Calculated properties

Task: estimate the PET-OMat-S (machine-learned potential) result for MgI2 [P63/mmc].
Answer: bulk modulus B_0 21 GPa

Task: estimate the DFT (PBEsol) result for MoAg [Cmmm, orthorhombic].
Answer: bulk modulus B_0 196 GPa

Task: estimate the PET-OMat-S (machine-learned potential) result for AuSi2Sb2 [C2/c] (remark: doubtful: it relaxed to a cell whose proportions differ from the given one's by over 8%).
Answer: bulk modulus B_0 43 GPa

Task: estimate the MACE-MPA-0 (machine-learned potential) result for PbSi₅C₅Sn [Cm, monoclinic].
Answer: bulk modulus B_0 83 GPa

Task: estimate the MACE-MPA-0 (machine-learned potential) result for ScSi2NbO8 [I-4m2].
Answer: bulk modulus B_0 199 GPa

Task: estimate the MACE-MPA-0 (machine-learned potential) result for Au₂Cu₂InBi [I4mm, tetragonal].
Answer: bulk modulus B_0 75 GPa

Task: estimate the MACE-MPA-0 (machine-learned potential) result for Mn4SSeTe2 [R3m].
Answer: bulk modulus B_0 37 GPa

Q: What does r2SCAN meta-GGA give for CaAl2Si2-type BaCd2As2 [P-3m1]?
A: The bulk modulus B_0 is 50 GPa.

Q: What does MACE-MPA-0 (machine-learned potential) give for Sr₂Ge₂As₃Cl₃ [Cm, monoclinic] (remark: doubtful: it relaxed to a cell whose proportions differ from the given one's by over 8%)?
A: The bulk modulus B_0 is 17 GPa.

Task: estimate the DFT (PBE) result for BAlP2 [P-4m2].
Answer: bulk modulus B_0 110 GPa

Task: estimate the PET-MAD-S 1.6 (machine-learned potential) result for B₃NPAs [P3m1, trigonal].
Answer: bulk modulus B_0 188 GPa

Experiment gives Cu (Fm-3m) a bulk modulus of 142 GPa (isothermal).
Task: estimate the DFT-LDA result for Cu [Fm-3m].
Answer: bulk modulus B_0 194 GPa

In the lab, ZrN (Fm-3m) shows a bulk modulus of 249 GPa (cubic rocksalt).
Task: estimate the DFT (PBE) result for rock-salt zirconium(III) nitride.
Answer: bulk modulus B_0 250 GPa

In the lab, Ta (Im-3m) shows a bulk modulus of 200 GPa (300 K).
Task: estimate the PW91 result for body-centered cubic elemental tantalum.
Answer: bulk modulus B_0 197 GPa

Task: estimate the PBE+D3 result for In₃AlSbAs₃ [P3m1, trigonal].
Answer: bulk modulus B_0 51 GPa

Q: What does PET-OMat-S (machine-learned potential) give for HfZr₆VN₈ [P2/m, monoclinic]?
A: The bulk modulus B_0 is 237 GPa.